DFT results

With hybrid DFT (HSE06), we obtain for a Si DB backed by three C atoms near the interface of SiO2 with the polar faces of 4H-SiC, interface model 3 (0.6 Å into the 4H-SiC from interface 1, the Si face, (0001), of 4H-SiC against SiO2, total charge +1, reaction: Si-H + H in a bond of the channel → bare Si + H2) (remark: one path at one site in one model; this method missed its lab check) an energy of the initial state relative to the neutral dangling bond alone, H2 in the gas and a hole at the valence edge of 4H-SiC of -1.69 eV, an energy of the transition state relative to the neutral dangling bond alone, H2 in the gas and a hole at the valence edge of 4H-SiC of -0.59 eV and an energy of the final state relative to the neutral dangling bond alone, H2 in the gas and a hole at the valence edge of 4H-SiC of -1.65 eV.
Calculations on O diffusion in fcc Cu along the Σ3 (111) symmetric tilt grain boundary with tilt axis [1-10] with DFT (r2SCAN) (remark: this method missed its lab check) yield a migration barrier of the interstitial O (along [1-10]) of 0.65 eV and a migration barrier of the interstitial O (along [11-2]) of 0.65 eV.
With HSE06 on r²SCAN+rVV10 geometries, we obtain for orthorhombic Pbcn Hf0.5Zr0.5O2 (in-plane lattice fixed to the polar phase's (001) plane at -3% biaxial strain, most stable orientation of this phase, one Hf16Zr16O64 special quasirandom structure) (remark: not checked against measurements) a highest filled level relative to the polar Pca21 film's (aligned at the anions) of -0.46 eV and a lowest empty level relative to the polar Pca21 film's (aligned at the anions) of 0.19 eV.
Calculations on interstitial O in Ni2Si in Pnma with DFT (r2SCAN) yield a relaxation volume (192-site supercell) of 9.3 Å³, a distance from the defect atom to the nearest Si atom of 1.75 Å and a Bader charge of the O defect atom of -1.61 e.
With DFT-PBEsol, we obtain for a cadmium substitutional on indium in indium phosphide (InP) (charge state -1) an on-site force constant of Cd (in any direction) of 6.2 eV/Å².
Calculations on the S adatom on the mixed Ni/Si-terminated NiSi(111) surface (axes b < a < c, 1.3 S atoms/nm², most stable site) with rev-vdW-DF2 (remark: this method missed its lab check on pure metals) yield an adsorption energy (S taken from gaseous H2S minus H2, negative if exothermic) of -1.38 eV.
With RPBE//r²SCAN+rVV10, we obtain for the reaction HF(g) → HF(surface, split or whole) on HfO2 (amorphous, initially bare) after HF adsorption to a surface coverage of 15.1 per square nanometer (1.20 nm^2 surface supercell) (remark: not checked against measurements; a rebuilt layer, which a real surface needn't reach; one patch of a glass that a learned potential made) a mean reaction energy (from zero up to this coverage) of -0.89 eV and a mean reaction energy (from 10.0 per nm² up to this coverage) of -0.65 eV.
Calculations on the reaction O-[C6H11]* + HfCl4 → O-HfCl3* + [C6H11]Cl at a full inhibitor layer of 3-hexyne (bound by hexyne + H* → C6H11*; 2.7 per nm²) on amorphous TiO2 surface with an OH density of 4.1 nm⁻² (10 Pa gas pressure, 1.46 nm² cell) with transition-state theory on optB88-vdW//r²SCAN+rVV10 (remark: not checked against measurements; an unconfirmed saddle; one patch of a glass that a learned potential made; with estimated vibrations) yield a log10 of the net rate per site in s⁻¹, ignoring competing reactions (150 °C) of -10.9, a log10 of the net rate per site in s⁻¹, ignoring competing reactions (250 °C) of -6.3 and a log10 of the net rate per site in s⁻¹, ignoring competing reactions (350 °C) of -3.2.
Calculations on a Si dangling bond (backed by two Si and one Ge, a centre of the Pb family) near the interface of SiO2 on Si0.75Ge0.25(001) strained to the silicon lattice (0.9 Å into the Si0.75Ge0.25 from interface 1, total charge 0, reaction: Si• + NH3 → Si-NH2 + H) with r²SCAN + transition-state theory with a kT/h prefactor (remark: one path at one site in one model; the bonds that change differ from those named; the released atom ends up bonded, not free; may include a change elsewhere in the stack; the products have a lower arrangement; not checked against measurements) yield a log10 of the zero-point-corrected reverse rate per second (at 125 °C) of 7.0 and a log10 of the zero-point-corrected reverse rate per second (at 400 °C) of 9.7.
Calculations on strontium- and titanium-codoped wurtzite GaN, with 8.33% and 8.33% of cation sites occupied, respectively (cell and ions relaxed to zero stress, one Ga40Sr4Ti4N48 SQS cell, single ferroelectric domain) with hybrid DFT (HSE06) (remark: not checked against measurements) yield an elastic constant C11 of 296 GPa, an elastic constant C12 of 128 GPa, an elastic constant C13 of 104 GPa, an elastic constant C33 of 309 GPa and an elastic constant C44 of 81 GPa.
Calculations on interstitial silver in titanium aluminum nitride (TiAlN2) in I4_1/amd (ordered alloy) with optB86b-vdW on r²SCAN geometries (remark: not checked against measurements) yield a solution energy (against bulk Ag) of 11.50 eV.
With DFT-PBEsol, we obtain for cubic rocksalt (B1) GaN doped with hafnium on 18.8% of the cation sites, charge-balanced by vacancies on 6.25% of the cation sites (0 GPa, Ga36Hf9N48 quasirandom supercell, single configuration) (remark: the same calculation in r2SCAN+rVV10 missed its lab check) an energy relative to the wurtzite phase of 391.0 meV per formula unit.
With DFT (r2SCAN), we obtain for an In atom (bonded to 6 O; 3.56 Å from the defect) at interstitial H (charge -1; as H on metal; nearest metals In at 1.8 Å, Zn at 1.9 Å, Zn at 2.1 Å, Zn at 2.3 Å and In at 3.2 Å) in amorphous InGaZnO4 (cooled at 3 K/ps) (remark: not checked against measurements; a learned potential made the glass; usually not the lowest form at this charge; includes a lasting rearrangement of the glass; without the cell's charged background, about 0.2 eV higher per unit of positive charge; with the core hole its sign may differ) an initial-state In 1s binding-energy shift (relative to its element's mean in the defect-free film) of 0.01 eV and an initial-state In 1s binding-energy shift (relative to the same atom without the defect) of 0.24 eV.
Calculations on the reaction O-H* + BCl3 → O-BCl2* + HCl (first ligand exchange) on amorphous SiO2 surface with an OH density of 4.1 nm⁻² (periodic surface cell, 1.45 nm²) with r²SCAN+rVV10 (remark: one patch of a glass that a learned potential made) yield a length of the new B-O bond in the product of 1.35 Å.
Calculations on gaseous As(tBu)Cl2 (name: (tert-butyl)dichloroarsine) with ωB97M-V without VV10//ωB97X-D3(BJ) yield a dipole moment of 2.97 D.
Calculations on an O atom (bonded to 1 In and 2 Ga at 1.81 to 2.12 Å) (the lower in coupling of 2 such) in amorphous In-Ga oxide (In:Ga = 1:1) (defect-free, quenched sample 4) with HSE06 on r²SCAN geometries (remark: such values missed their lab check; a learned potential made the glass) yield a quadrupole coupling C_Q of ¹⁷O of 4.30 MHz.